Computed values

According to GW (G0W0 from PBE), B20 iron monosilicide (at 4 GPa) (remark: doubtful: the step to a band edge, which was taken from another method's bands, may not hold here) has a calculated energy band gap of 0.19 eV. When FeSi (B20, P213) at ambient pressure is measured, the band gap is 0.05 eV (at low temperature, approximate).
According to GGA-PBE, wurtzite MgSe (P63mc) has a calculated energy band gap of 2.55 eV. As measured, MgSe (zinc blende, F-43m) has a band gap of 4.05 eV (300 K).
According to GGA-PBE, Ga2 La1 (#191) has a crystal density of 6.388 g/cc, a nearest-neighbor distance averaged over all atoms of 2.783 angstrom, a cell length a of 4.332 angstrom, a unit cell dimension c of 4.453 angstrom and an average La-site bond length (12 nearest neighbors) of 3.348 angstrom. In experiments on it, a = 4.33, c = 4.4 Å (C32).
According to Stillinger-Weber (force field), Cd1 S1 Se1 Zn1 (#25) (+1.5% biaxial strain in the (100) plane) has a frequency of the lowest Γ-point optical mode (negative values denote imaginary frequencies) of 126.5 cm-1.
According to PET-OMat-S (machine-learned potential), Si4 Ti3 Zr1 (#6) has a frequency of the lowest Γ-point optical mode (negative values denote imaginary frequencies) of 158.7 cm-1.
At the GGA-PBE level, Cu1 I1 Li2 S3 Te1 (#8) shows an average volume per atom of 24.3 A^3/atom.
According to rVV10, Bi1 Br1 Sn1 (#156) has an average volume per atom of 31.2 A^3/atom.
At the GGA-PBE level, CdBeSSe (P3m1) shows an electron band mass of 0.17 m₀.
At the HSE06@PBE level, alpha-cristobalite silica (#92) (+2% uniaxial strain along [001]) shows a calculated energy band gap of 7.38 eV. Experiment gives unstrained SiO2 (phase not stated) a band gap of 9.0 eV (300 K).
According to PET-OMAD-S (machine-learned potential), Al1 N8 Sc1 Y6 (#12) has an E_f of -1.74 eV per atom.
According to mBJ, Hf1 O8 Si1 Sn2 (#47) has a calculated smallest direct gap of 3.201 eV.
At the GW (G0W0 from LDA) level, WMoS3Se (P3m1) (at 2 GPa) (remark: doubtful) shows a calculated energy band gap of 1.10 eV.